Formula	Space group	System	Method	Calculated band gap [eV]
Ni₂Ge₃	P6₃/mmc, #194	spin-paired calculation	r2SCAN	0.00
P₁₂O₂₅	P2₁/m, #11	-	HSE06	5.93